Computed values

Task: estimate the PET-OMat-S (machine-learned potential) result for a neutral nickel-on-yttrium antisite (NiY) in YNi2Ga (P63/mmc, No. 194) (supercell size: 32 atoms, reference: pure elements).
Answer: ΔEf 2.93 eV

Q: What does MS0 give for a neutral Hf-on-Sn antisite in Hf6RhSn2 (P-62m) (27-atom cell, from the pure elements) (remark: doubtful: it includes the strain energy of another functional's geometry)?
A: The ΔEf is 1.52 eV.